DFT results

Crystal, Symmetry, System, Method, Remark, Result
tetragonal ZrO2 (P42/nmc) whose cation sites are 6.25% Al and 6.25% Y and whose O sites are 3.12% vacant for charge compensation, -, "stress-free, Zr28Al2Y2O62 SQS supercell, one configuration", hybrid DFT (HSE06), "not checked against measurements; the tetragonal cell is distorted, and is tetragonal only on average", smallest pseudocubic lattice constant 5.074 Å; intermediate axis length of the pseudocubic unit cell 5.099 Å; longest pseudocubic lattice constant 5.143 Å
amorphous HfO2 with 6.7×10¹⁴ OH/cm², -, "reaction CH3O3S* + H2O → MeSO3H + OH* at a full inhibitor layer of methanesulfonic acid (bound by MeSO3H + OH* → CH3SO3* + H2O; 4.2 per nm²), 10 Pa gas pressure, 1.19 nm² cell", transition-state theory on ωB97M-V//r2SCAN+rVV10, r2SCAN+rVV10 missed its lab check on layers' densities and losses; a higher saddle may lie on the way; an upper limit; one patch of a glass that a learned potential made, k_B T² d ln k/dT for the reaction from the adsorbed state at 250 °C 2.66 eV; log10[k(250 °C)/s⁻¹] for the adsorbed precursor state reacting -12.4; log10 of the reaction probability at 250 °C -20.2
BuOH adsorbed on bare Cu(111), -, "adsorbed as the whole molecule, 1.14 per square nanometre", vdW-DF2, the same calculation in r2SCAN+rVV10 missed its lab check, "adsorption energy, defined as E(adsorbate/surface) − E(surface) − E(free adsorbate) -0.53 eV"
amorphous oxide with a metal composition of In:Ga:Zn = 10:1:1, -, "In atom (bonded to 5 O; 3.96 Å from the defect) at interstitial H (charge -1; as a hydroxyl; nearest metals Ga at 2.4 Å, In at 2.4 Å, Zn at 2.6 Å, In at 2.8 Å and In at 3.1 Å)", LAK on r2SCAN geometries, "such values missed their lab check, which had only other elements; a learned potential made the glass; metals trap two of the electrons, and in HSE06 such forms are almost never as stable as charge +1; includes a lasting rearrangement of the glass", C_Q (e²qQ/h) of ¹¹⁵In 241 MHz
wurtzite GaN, #186, "Fe_Ga defect, charge 0, spin 5/2, about C3v symmetry, nucleus: Ga with 4 N at 1.94 to 1.95 Å, 3.18 Å from the atom with the most spin, mean of 3 alike", r2SCAN on HSE06 geometries, -, ⁶⁹Ga quadrupole coupling constant 3.55 MHz; spin density integrated over the atom's Voronoi cell 0.010 electrons
diamond-structure Si (Fd-3m) in which Sb replaces 0.463% of the atoms (N_Sb = 2.3×10²⁰ cm⁻³), -, "neutral dopants on a regular lattice, r2SCAN cell of the dopant-free crystal", DFT (r2SCAN), the same calculation in HSE06 missed its lab check, "relative shift in the optical (conductivity) effective mass caused by the spin–orbit interaction (undoped host, rigid-band model, matched electron concentration) 0.0 %"
amorphous oxide with a metal composition of In:Ga:Zn = 5:1:3, -, "O atom (of a hydroxyl; neighbours Zn at 2.01 Å (which has 4 O), In at 2.17 Å (5 O), In at 2.30 Å (6 O); H at 1.002 Å; 1.0 Å from the defect) at interstitial H (charge +1; as a hydroxyl; nearest metals Zn at 2.2 Å, Ga at 2.5 Å, In at 2.7 Å, In at 2.7 Å and In at 2.7 Å)", DFT (r2SCAN), such values missed their lab check; a learned potential made the glass; the structure isn't a minimum in HSE06, ¹⁷O quadrupole coupling C_Q (eQV_zz/h) -3.89 MHz; quadrupolar asymmetry parameter η_Q 0.77
gaseous Ge(NH2)3, -, name: triamidogermanium, ωB97M-V//ωB97X-D3(BJ), not checked against measurements, ionisation energy (vertical) 7.31 eV; ionization energy (adiabatic) 6.03 eV; vertical electron affinity 0.80 eV; adiabatic electron affinity (EA_a) 1.54 eV; VDE of the anion 2.07 eV
TiCl3 adsorbate on γ-phase TiAl(110) with Al termination, -, -, detailed balance with unit sticking on rev-vdW-DF2, this method missed its lab check on binding energies, log10 k_des (s⁻¹) at 200 °C -11.0; log10 k_des (s⁻¹) at 300 °C -6.0; log10 k_des (s⁻¹) at 400 °C -2.6
Pca2₁ Hf0.5Zr0.5O2 with 6.25% Sn on the cation sites, -, "fully relaxed, one Hf15Zr15Sn2O64 SQS, uniform switching through the tetragonal P4_2/nmc structure", r2SCAN+rVV10, -, average displacement of the anions with respect to the cations 0.561 Å; mean effective charge of an anion over its switching displacement -1.95 e
In-Zn-O in the amorphous phase (In:Zn at. ratio 1:1), -, "O atom (neighbours Zn at 1.96 Å (which has 4 O), Zn at 2.03 Å (4 O), In at 2.05 Å (5 O), In at 2.42 Å (3 O); 3.21 Å from the defect) at an O vacancy holding one H (charge -1; as H on metal; the missing O was bonded to 1 In and 3 Zn; nearest metals Zn at 1.8 Å, Zn at 2.1 Å, In at 2.2 Å, Zn at 2.4 Å and Zn at 3.3 Å)", HSE06 ΔSCF on r2SCAN geometries, "not checked against measurements; a learned potential made the glass; it may ionize in a larger cell; metals trap two of the electrons, and in HSE06 such forms are almost never as stable as charge +1; without the cell's charged background, about 0.2 eV higher per unit of positive charge", "O 1s chemical shift in binding energy, referenced to the average of all O sites in the defect-free film 0.14 eV"
the gas-phase reaction Ta(NEt)(OH)3 → Ta(NEt)(OH)2 + OH, -, -, a collision-limit estimate on r2SCAN-D4//PBE0-D3(BJ), not checked against measurements, log₁₀ of the upper-bound high-pressure-limit rate coefficient in s⁻¹ at 200 °C -38.0; log₁₀ of the upper-bound high-pressure-limit rate coefficient in s⁻¹ at 300 °C -28.2; log₁₀ of the upper-bound high-pressure-limit rate coefficient in s⁻¹ at 400 °C -21.3
low-density amorphous structure of InGaZnO4 at 5.53 grams per cubic centimetre, -, "O atom (bonded to 2 In, 1 Ga and 1 Zn at 1.91 to 2.31 Å), defect-free, melt-quenched sample 5", HSE06 on r2SCAN geometries, such values missed their lab check; a learned potential made the glass, ¹⁷O quadrupole coupling C_Q (eQV_zz/h) 1.90 MHz
perovskite (SrTiO3)_4 containing 3 substitutional Ba at Sr positions, -, "lowest arrangement found, (001) film at +2% biaxial strain, space group Pmm2", r2SCAN+rVV10, not checked against measurements; for one orientation of the dopants, ΔE_strain relative to the unstrained structure 20.3 meV per formula unit; ½(σ_11 + σ_22) in the film plane (positive when tensile) 2.8 GPa
2H-AlN, -, "As_Al defect, defect charge q = 0, n_def = 1 × 10^20 cm^-3, orientation-averaged", r2SCAN + T-matrix and Boltzmann transport, this method missed its lab check, reduction in lattice thermal conductivity at room temperature 66 %; additional thermal resistivity at room temperature 5.5 m K/kW
gaseous GaF3(NHMe2)⁺, -, "doublet, in loosely held pieces, cation of: (dimethylamine)trifluorogallium", ωB97X-D3(BJ), -, ZPVE 2.666 eV
Co(acac)2 adsorbed on α-cristobalite SiO2(101) with 4.9 single silanols per nm², -, "adsorbed as the whole molecule, 0.61 per square nanometre", ωB97M-V//r2SCAN+rVV10, the same calculation in r2SCAN+rVV10 missed its lab check, "adsorption energy, defined as E(adsorbate/surface) − E(surface) − E(free adsorbate) -1.32 eV"
YNi2Si2, #139, -, PBEsol + Boltzmann transport, the same calculation in r2SCAN missed its lab check, phonon-limited electrical resistivity along a at 295 K 20.6 micro-ohm cm; phonon-limited electrical resistivity along c at 295 K 11.5 micro-ohm cm; direction-averaged phonon-limited resistivity at 295 K 16.3 micro-ohm cm
MoOCl2 adsorbed on the Mo (111) facet, -, -, optB88-vdW//rev-vdW-DF2, the same calculation in rev-vdW-DF2 missed its lab check on binding energies, Gibbs adsorption energy within the harmonic approximation at 200 °C and 10 Pa -4.95 eV; Gibbs adsorption energy within the harmonic approximation at 300 °C and 10 Pa -4.65 eV; Gibbs adsorption energy within the harmonic approximation at 400 °C and 10 Pa -4.35 eV
interstitially incorporated Ag in amorphous Ta50C25N25, -, "largest-void insertion with ionic relaxation, mean of the per-site values", DFT (r2SCAN), not checked against measurements; a learned potential made the glass; the glass settled further at some sites, dissolution energy relative to bulk Ag 1.97 eV
amorphous In-Ga-Zn oxide (In:Ga:Zn = 1:2:1), -, "O atom (bonded to 1 Ga and 2 Zn at 1.80 to 1.97 Å), defect-free, quenched sample 2", LAK on r2SCAN geometries, "such values missed their lab check; a learned potential made the glass; the sign means little, as η is near 1", ¹⁷O quadrupole coupling C_Q (eQV_zz/h) -4.00 MHz
Ni, Fm-3m, "B migration by the interstitial mechanism, path: the lowest for long-range travel", DFT (PBEsol), the same calculation in RPBE missed its lab check, "migration volume ΔV_m = ∂E_m/∂P 1.8 Å3; dE_m/dε for in-plane biaxial strain, (111) plane (ε > 0 in tension, min. over orientations) -175 meV/%; strain derivative of the migration barrier for biaxial strain in the (111) plane (tensile positive), maximum over orientations 102 meV/%; smallest signed change in migration barrier per unit tensile strain over all orientations, uniaxial stress along [100] -36 meV/%; (∂E_m/∂ε)_max over orientations, uniaxial stress along [100], tension positive 52 meV/%"
HfSi (210), #62, "outer planes as cut: Hf2/Si2/Si2/Hf2 at depths of 0.0/0.2/1.9/2.0 Å, axes: 6.9 × 3.8 × 5.2 Å", rev-vdW-DF2, not checked against measurements, γ_surf 2.70 J m⁻²
aqueous-phase conversion of [NbOF4(H2O)]⁻ to [NbF5(OH)]⁻ by HF with release of H2O, -, -, DLPNO-CCSD(T)/CBS//B3LYP-D4 plus ωB97M-V/SMD solvation with no outer waters, "not checked against measurements, and ωB97M-V/SMD's mean absolute error on binding constants is 8.1 log units", log10 equilibrium constant (25 °C) -1.9